Calculated properties

| crystal | symmetry | system | theory | remark | result |
|---|---|---|---|---|---|
| gas-phase ion-pair formation e⁻ + TiH(NHMe)3 → Ti(NHMe)3⁺ + H⁻ + e⁻ | - | - | ωB97M-V//ωB97X-D3(BJ) | not checked against measurements | 0 K thermochemical threshold energy 7.85 eV |
| 4H-silicon carbide | P6$_{3}$mc | (C$_\text{Si}$–Cl$_\text{C}$) defect complex, 4H polytype, charge +1, Cs symmetry, atom: the defect's C, with 3 C as neighbours | RPBE at r2SCAN's lattice | - | highest local vibrational mode (LVM) frequency with only this atom allowed to move 769 cm^-1 |
| gaseous MoH(OSiF(OSiH3)2)(CO)5 | - | - | ωB97X-D3(BJ) | - | μ$_{tot}$ 2.93 D |
| reactant complex of the gas-phase protolysis Ir(MeCp)(cod) + HCl → Ir(cod)Cl + MeCpH | - | singlet; MeCpH: 1-methylcyclopentadiene, cod: 1,5-cyclooctadiene | ωB97M-V//ωB97X-D3(BJ) | not checked against measurements | H − H(separated reactants) at 298 K -31.7 kJ mol⁻¹ |
| OH-terminated α-cristobalite SiO$_{2}$(101) with 4.9 single Si-OH groups per nm² | - | band of the antisymmetric Si-O stretch of O bonded to two Si (one mode per cell) at the reacting site after the step O-H* + SiH2I2 → O-SiH2I* + HI, cell area 1.6 nm² | rev-vdW-DF2 | such values missed their lab check in r2SCAN+rVV10; the product may have lower forms | ω$_{harm}$ 1131 cm^-1 |
| otherwise H-covered Si(001)-2×1 | - | reaction SiH2Cl2(g) → SiH2Cl* + Cl* (dissociative adsorption; SiH2Cl goes to the Ge atom and Cl to the Si atom) at the two atoms of one dimer (bare Si and bare Ge), 2.36 nm² cell | transition-state theory on r2SCAN+rVV10 | this method missed its lab check on barriers | common logarithm of the barrier-crossing frequency per free site, in s⁻¹, from the gas at 1 Torr and 400 °C 2.8; common logarithm of the barrier-crossing frequency per free site, in s⁻¹, from the gas at 1 Torr and 600 °C 2.5; common logarithm of the barrier-crossing frequency per free site, in s⁻¹, from the gas at 1 Torr and 800 °C 2.3; common logarithm of the barrier-crossing frequency per free site, in s⁻¹, from the gas at 1 Torr and 1000 °C 2.2; log10[k(400 °C)/s⁻¹], starting from the adsorbed state 10.9; log10[k(600 °C)/s⁻¹], starting from the adsorbed state 11.1 |
| Si$_{2}$H$_{6}$ adsorbed on Ir(111)-(2×2)-O with 0.25 ML O in fcc hollows | - | coverage 0.98 per nm², reacted: split into SiOH (with O from the surface, on Ir), 4 × H (on Ir) and SiH (on Ir and O), 4 Si-H and 1 Si-Si bonds opened | r2SCAN+rVV10 | not checked against measurements | reactive adsorption energy E$_{ads}$ vs. gas-phase adsorbate (more negative = stronger binding) -7.27 eV |
| AlMe3 adsorbed on bare amorphous HfO2 | - | intact molecule, surface coverage 0.84 nm^-2 | rev-vdW-DF2//r2SCAN+rVV10 | not checked against measurements; one small patch, and a learned potential made the glass | adsorption energy with respect to half a free trimethylaluminum dimer -1.59 eV |